Q: What does HSE06 give for W2Mo2Se5Te3 (No. 156)?
A: The mean electron effective mass is 0.72 m_e.